GGA-PBEsol gives trigonal Si3Ge2Sn (space group P3m1) (remark: without LO-TO splitting) a highest-frequency Γ mode without LO–TO splitting of 460 1/cm.